Relaxed structures from a DFT study of the reaction WF6* → WF5* + F* on Si-terminated tetragonal WSi2(112) precovered with 3.2 N(CH3)2 per nm²

They can include metastable forms and reference structures, such as a clean host or a free molecule. Learned potentials proposed many of the starting structures, and made any amorphous part.

A slab (C8H24N4Si60W24), relaxed in rev-vdW-DF2 with the first 48 atoms held:
120
Lattice="12.8777 0 0 -3.2607 9.6582 0 0 0 25" pbc="T T F"
Si 3.079 3.092 6
Si 9.518 3.092 6
Si -0.154 6.311 6
Si 6.285 6.311 6
Si 3.051 9.531 6
Si 9.49 9.531 6
Si 5.51 2.3 6.67
Si 11.949 2.3 6.67
Si 2.276 5.519 6.67
Si 8.715 5.519 6.67
Si -0.957 8.739 6.67
Si 5.482 8.739 6.67
W 1.479 1.485 7.322
W 7.918 1.485 7.322
W 4.685 4.705 7.322
W 11.124 4.705 7.322
W 1.451 7.924 7.322
W 7.89 7.924 7.322
Si 3.887 0.671 7.973
Si 10.326 0.671 7.973
Si 0.654 3.89 7.973
Si 7.093 3.89 7.973
Si 3.86 7.109 7.973
Si 10.299 7.109 7.973
Si 3.085 3.098 8.643
Si 9.524 3.098 8.643
Si -0.148 6.317 8.643
Si 6.29 6.317 8.643
Si 3.057 9.537 8.643
Si 9.496 9.537 8.643
W 5.493 2.283 9.294
W 11.932 2.283 9.294
W 2.26 5.503 9.294
W 8.699 5.503 9.294
W -0.973 8.722 9.294
W 5.465 8.722 9.294
Si 1.462 1.468 9.946
Si 7.901 1.468 9.946
Si 4.668 4.688 9.946
Si 11.107 4.688 9.946
Si 1.435 7.907 9.946
Si 7.874 7.907 9.946
Si 3.893 0.676 10.616
Si 10.332 0.676 10.616
Si 0.66 3.896 10.616
Si 7.099 3.896 10.616
Si 3.866 7.115 10.616
Si 10.304 7.115 10.616
W 3.084 3.095 11.257
W 9.521 3.092 11.258
W -0.156 6.317 11.265
W 6.288 6.314 11.258
W 3.056 9.531 11.251
W 9.491 9.533 11.269
Si 5.506 2.302 11.876
Si 11.941 2.307 11.89
Si 2.276 5.519 11.879
Si 8.716 5.527 11.875
Si -0.961 8.742 11.888
Si 5.486 8.736 11.876
Si 1.47 1.451 12.783
Si 7.888 1.462 12.762
Si 4.666 4.673 12.797
Si 11.111 4.667 12.786
Si 1.438 7.888 12.779
Si 7.871 7.899 12.771
W 3.92 0.687 13.154
W 10.347 0.698 13.163
W 0.682 3.911 13.159
W 7.116 3.911 13.156
W 3.884 7.13 13.164
W 10.325 7.14 13.173
Si 3.03 9.488 13.843
Si 3.07 3.02 13.859
Si 9.503 3.025 13.875
Si -0.149 6.258 13.867
Si 6.276 6.27 13.867
Si 9.491 9.49 13.874
Si 8.878 5.448 14.348
Si 5.537 8.762 14.354
Si -0.683 2.209 14.521
Si 5.684 2.238 14.51
Si 2.477 5.43 14.516
Si -0.698 8.65 14.526
N 5.796 2.186 16.247
N 11.932 2.272 16.249
H -0.586 4.346 16.317
N 2.548 5.399 16.252
N -0.871 8.685 16.26
H 2.818 1.088 16.356
H 6.448 4.186 16.363
H 3.304 7.359 16.355
H 5.138 0.192 16.475
H 11.428 0.237 16.5
H 1.762 3.453 16.472
H -1.405 6.657 16.48
C 2.3 0.313 16.94
C -1.132 3.572 16.877
H 10.672 3.859 16.902
C 5.653 0.98 17.044
C 11.238 1.214 16.965
H 10.138 1.373 16.973
C 6.367 3.293 16.998
C 3.063 6.519 17.021
C -1.497 7.613 17.015
H 1.246 0.631 17.068
C 2.249 4.237 17.07
H -2.578 7.801 17.181
H 6.642 0.593 17.362
H 7.38 3.048 17.378
H 3.174 3.814 17.512
H 3.983 6.238 17.571
H 2.315 6.862 17.762
H 2.765 0.253 17.94
H 5.73 3.537 17.869
H -0.761 3.557 17.917
H 1.571 4.506 17.9
H 5.063 1.185 17.957
H 11.587 1.177 18.014
H -1.011 7.511 18.003
